compound; case; theory; remark; reaction energy per added molecule (on going from 3.81 to 4.36 per nm², negative if favourable) [eV]; reaction energy per added molecule (on going from 4.36 to 5.09 per nm², negative if favourable) [eV]
(111) face of bare palladium; ordered monolayer of the phosphonic acid C6H7O3P (R-PO(OH)2 → RPO3H* + ½ H2, R = phenyl); r²SCAN+rVV10 on rev-vdW-DF2 geometries; "not checked against measurements; r2SCAN+rVV10's magnetism here may be an artefact; a small difference, which magnifies errors; at one density or more, without spin, though the layer may be magnetic"; -1.1; -1.5